DFT results

| Compound | Space group | Functional | Cell volume per atom [Å³/atom] |
|---|---|---|---|
| SnSr6GeNF | F-43m, #216 | PBEsol | 26.8 |
| MoW4NbC6 | P-6m2, #187 | PBEsol | 10.4 |
| AlZnY2 | Amm2, #38 | PET-OMAD-S (machine-learned potential) | 23.3 |
| Hf2SiAsTe2 | P-4m2, #115 | HSE06+D3(BJ) | 21.1 |